Calculated properties

formula	symmetry	case	functional	remark	emission width at 0 K (electron capture at charge 0) [eV]
InGaZnO₄	P2/m, No. 10	pair made of a vacancy on the In sublattice and a substitutional Al impurity at the Zn site, cation-ordered model, 6-fold O-coordinated In site, mean neighbour distance 2.19 Å, spin moment 2 μB at charge 0 and 1 μB at charge -1	DD-r2SCAN	one charge is never the lowest (negative U); the same atoms are lower as another defect; the spin is unsure; such values missed their lab check	0.52
β-Si₃N₄	-	pair made of an interstitial O atom and a substitutional P impurity at the Si site, total magnetic moment 1 μB for q = 0 and 0 μB for q = -1	r²SCAN	it has rearranged away from the named sites; such values missed their lab check	0.65